DFT results

formula, symmetry, system, theory, remark, result
orthorhombic scandium monosilicide, "Cmcm, no. 63", Sc vacancy (VSc), r2SCAN + transition-state theory with r2SCAN vibrations, this method missed its lab check on diffusion in compounds, log10 of the defect diffusion coefficient along the a axis in cm²/s at 300 °C -21.0
gas-phase reaction MoO2Cl2(NH2Me) → MoO2Cl2 + MeNH2, -, -, a collision-limit estimate on PBE0-D3(BJ), not checked against measurements, log10 of an upper bound on the high-pressure rate constant in s⁻¹ at 200 °C 9.3; log10 of an upper bound on the high-pressure rate constant in s⁻¹ at 300 °C 10.9; log10 of an upper bound on the high-pressure rate constant in s⁻¹ at 400 °C 12.0
monoclinic ScAl7N8, "Cm, no. 8", "Mg replacing Al (MgAl), ordered alloy, Wyckoff position 2a, coordinated by 4 N at an average distance of 1.91 Å", HSE06 hybrid DFT, -, "shortest Mg–N separation, defect charge 0 2.01 Å; magnesium displacement from the lattice site in the 0 charge state 0.13 Å"
Ir(111) clean surface, -, "reaction AlHMe2 → AlMe2* + H* (dissociative adsorption), periodic surface cell, 1.02 nm²", rev-vdW-DF2//r2SCAN+rVV10, r2SCAN+rVV10 missed its lab check on barriers; a higher saddle may lie on the way; other bonds change too; the saddle covers only a later part of the step; the saddle may be that of another motion, reverse reaction barrier 0.21 eV
"ZrO2 in the tetragonal P42/nmc structure with Fe replacing 6.25% of the cations, charge-balanced by vacancies on 1.56% of the O sites", -, "0 GPa, Zr30Fe2O63 quasirandom supercell, single configuration", HSE06 hybrid DFT, not checked against measurements, shortest lattice parameter of the pseudocubic cell 5.073 Å; intermediate pseudocubic lattice constant 5.074 Å; longest pseudocubic lattice constant 5.193 Å
elementary step CHCHCHCHCHCH* + * → CHCHCHCHCHC* + H* on Ni(111), -, -, rev-vdW-DF2, this method missed its lab check, Ea from the adsorbed reactant 0.60 eV
BPSG with an atomic ratio B:P:Si = 3:2:14 (modeled as Si28B6P4O75), -, "reaction P-O + H2 → P-H + H-O of one molecule with one P-O bond, for one 1.56 Å P–O bond chosen for a low-energy transition state, attacked P bonded to 4 O, leaving O bonded to 1 P and 1 Si with a bond angle of 152°", rev-vdW-DF2 on r2SCAN+rVV10 geometries, the same calculation in r2SCAN+rVV10 missed its lab check on reaction energies; the glass is a bond-switching model; other bonds change too, E(product) − E(empty glass) − E(free molecule) 0.49 eV
"SiGe:P (F-43m, N_P = 8.7×10²⁰ cm⁻³, 3.7% of Ge sites)", -, "neutral dopants arranged periodically in an ordered alloy, fixed undoped r2SCAN cell, without spin-orbit interaction", r2SCAN meta-GGA, not checked against measurements, doping-induced valence band edge shift (aligned at the host cores) -0.064 eV; retained spectral weight at the valence band maximum (VBM) 98 %; P share of the VB edge 1.1 %; host-core-aligned shift of the conduction band minimum (CBM) with doping -0.081 eV; fraction of spectral weight preserved at the conduction band edge 97 %; P character of the CBM 4.1 %
Al solute at the Σ11 (332)/[1-10] symmetrical tilt grain boundary of bcc Mo, -, one solute per 0.93 nm² of boundary area, RPBE, only its sign in r2SCAN was checked against measurements, "solute-induced change in the work of separation per solute atom in the Rice-Wang model, lowest-energy site on either fracture surface (negative = embrittling) -0.66 eV"
Ge–Te bond oxidation in GeH2(OH)-TeGeH3 (GeTe cluster model) by aqueous Br2, -, "3 additional explicit waters, etchant concentration 1 mol L⁻¹, via a stepwise oxidation mechanism, not the lowest route located", ωB97M-V/SMD//B3LYP-D4, "this method missed its lab check; rough, as a constrained structure stands in for a saddle", ΔG‡ at 25 °C (maximum rise in G from the reactants or any prior minimum) 42.5 kJ mol⁻¹
"splitting of SiCl2SiCl3* into SiCl3* and SiCl2* on the silicon-terminated (021) face of ZrSi2 (c the shortest axis, b the longest)", -, -, harmonic transition-state theory on rev-vdW-DF2, this method missed its lab check on barriers, "log10(k1/s⁻¹), forward step, T = 200 °C 5.1; log10(k1/s⁻¹), forward step, T = 300 °C 6.4; log10(k1/s⁻¹), forward step, T = 400 °C 7.4; common logarithm of the rate constant of the back reaction in s⁻¹ per site, at 300 °C and unit coverages -0.7"
dissociative attachment of an electron to an isolated InBr3(py) molecule to give InBr2(py) and an atomic bromine anion, -, py: pyridine, ωB97M-V//ωB97X-D3(BJ), not checked against measurements, 0 K thermochemical threshold energy 0.21 eV
a-SiO2 (4.1 OH/nm²), -, "reaction O-[C4H12NSi]* + Ru(EtCp)2 → O-Ru(EtCp)* + [C4H12NSi]EtCp (Ru(EtCp)2 = bis(ethylcyclopentadienyl)ruthenium) at a full inhibitor layer of bis(dimethylamino)dimethylsilane (bound by SiMe2(NMe2)2 + H* → SiC4H12N* + C2H7N; 2.1 per nm²), less one molecule per cell,, simulation cell cross-section 1.45 nm²", ωB97M-V//r2SCAN+rVV10, not checked against measurements; a higher saddle may lie on the way; an unconfirmed saddle; one patch of a glass that a learned potential made; the reference layer relaxed to a lower form; the slab has a lower form, "apparent barrier (transition state vs. separated reactants) 3.02 eV; ETS − EIS, with the adsorbed state as initial state (IS) 4.14 eV"
bare Cu(111), -, "reaction RuCp2 → Ru(C5H5)* + C5H5* (RuCp2 = bis(cyclopentadienyl)ruthenium), 0.88 nm² cell", optB88-vdW//r2SCAN+rVV10, r2SCAN+rVV10 missed its lab check on barriers; the saddle may be that of another motion, "ETS − EIS, with the adsorbed state as initial state (IS) 2.61 eV; apparent barrier (transition state vs. separated reactants) 1.93 eV"
amorphous oxide with a metal composition of In:Ga:Zn = 1:3:2, -, "O atom (bonded to 3 Ga and 1 Zn; 2.89 Å from the defect) at an O vacancy holding two H (charge +2; as one H on metal and a hydroxyl; the missing O was bonded to 1 Ga and 3 Zn; nearest metals Ga at 1.7 Å, Zn at 2.1 Å, Zn at 2.2 Å, Zn at 2.7 Å and Ga at 3.0 Å)", LAK on r2SCAN geometries, "such values missed their lab check; a learned potential made the glass; includes a lasting rearrangement of the glass; the sign means little, as η is near 1", ¹⁷O C_Q -2.74 MHz
"indium gallium oxide (amorphous, 1 In per 2 Ga)", -, "In atom (neighbours O at 2.07, 2.15, 2.19, 2.20, 2.32 and 2.45 Å; nearest metal Ga at 3.00 Å; 4.17 Å from the defect) at an O vacancy (charge +1; the missing O was bonded to 1 In and 3 Ga; nearest metals Ga at 2.1 Å, In at 2.1 Å, Ga at 2.2 Å, Ga at 2.4 Å and Ga at 3.2 Å)", HSE06 on r2SCAN geometries, a learned potential made the glass; it may ionize in a larger cell; this form is never the stable one in HSE06, s-orbital spin population in the atom's PAW sphere 0.003 electrons; p-projected spin density integrated over the atomic PAW sphere 0.001 electrons; d-orbital spin population in the atom's PAW sphere 0.000 electrons